DFT results

According to r2SCAN, Sn4GaCu3La2 (P-4m2) has a mean Bader basin volume (La) of 23.9 Å³, a mean Bader basin volume (Cu) of 17.2 Å³, a mean Bader basin volume (Ga) of 19.4 Å³ and a mean Bader basin volume (Sn) of 25.6 Å³.

According to r2SCAN, Ni20Sc3P6 (Fm-3m) has a mean Bader basin volume (Sc) of 10.1 Å³, a mean Bader basin volume (Ni) of 11.7 Å³ and a mean Bader basin volume (P) of 12.2 Å³.

At the r2SCAN level, La6Rh3Pt (P21/m) shows a mean Bader basin volume (La) of 26.3 Å³, a mean Bader basin volume (Rh) of 32.2 Å³ and a mean Bader basin volume (Pt) of 35.2 Å³.

According to r2SCAN+rVV10, SnBaRb2Sb2 (Pmc21) has a mean Bader basin volume (Rb) of 31.7 Å³, a mean Bader basin volume (Ba) of 30.8 Å³, a mean Bader basin volume (Sn) of 37.0 Å³ and a mean Bader basin volume (Sb) of 52.7 Å³.

According to r2SCAN, AuAgLa2Ge2 (P3m1) has a mean Bader basin volume (La) of 22.5 Å³, a mean Bader basin volume (Ag) of 23.1 Å³, a mean Bader basin volume (Au) of 26.5 Å³ and a mean Bader basin volume (Ge) of 24.7 Å³.

According to r2SCAN, Cu3Au3Zn8 (P-1) has a mean Bader basin volume (Cu) of 12.9 Å³, a mean Bader basin volume (Au) of 21.1 Å³ and a mean Bader basin volume (Zn) of 13.4 Å³.

At the r2SCAN level, HfTiZnIn (P4mm) shows a mean Bader basin volume (Hf) of 17.2 Å³, a mean Bader basin volume (Ti) of 13.3 Å³, a mean Bader basin volume (Zn) of 19.2 Å³ and a mean Bader basin volume (In) of 24.2 Å³.

At the r2SCAN+rVV10 level, C16H11N3 (P-1) shows a mean Bader basin volume (C) of 10.7 Å³, a mean Bader basin volume (H) of 6.5 Å³ and a mean Bader basin volume (N) of 15.7 Å³.